Calculated properties

We ran harmonic transition-state theory on r2SCAN+rVV10//rev-vdW-DF2 on the reaction CH2CH* + O* → CH2C* + OH* on Ru(0001) (remark: the same calculation in rev-vdW-DF2 missed its lab check on barriers) and found that its log10 of the forward rate constant in s⁻¹ (200 °C, per site at unit coverages) is -0.8, its log10 of the forward rate constant in s⁻¹ (300 °C, per site at unit coverages) is 1.7, its log10 of the forward rate constant in s⁻¹ (400 °C, per site at unit coverages) is 3.5 and its log10 of the backward rate constant in s⁻¹ (300 °C, per site at unit coverages) is 3.6.